Computed values

| crystal | case | theory | remark | EB(Hf 4f7/2) − EB(substrate Hf 4f7/2) [eV] |
|---|---|---|---|---|
| hydroxylated (-111) surface of monoclinic HfO2 with 2.3 terminal and 2.3 bridging OH groups per nm² | surface Hf atom (bonded to 7 O; 1.6 Å below the adsorbate-free surface's top heavy atom) beside intact adsorbed SiH2(NMe2)2, adsorbed at an areal density of 0.76/nm² | PBEsol ΔSCF on r2SCAN+rVV10 geometries | its lab check passed, but had no case like this; a bond of the surface opens; less sure for a transition metal in a compound | -0.07 |